We ran r²SCAN+rVV10 on the Sn4Sc18N17(0001) surface in #164 and found that its workfunction is 3.8 eV.